First-principles data

PBE+rVV10L predicts that a FeGeNiSi(100) slab (space group P2_1) (slab thickness = 13.6 Å) (remark: doubtful: it includes the strain energy of another functional's geometry) has a surface energy σ of 1.55 J/m².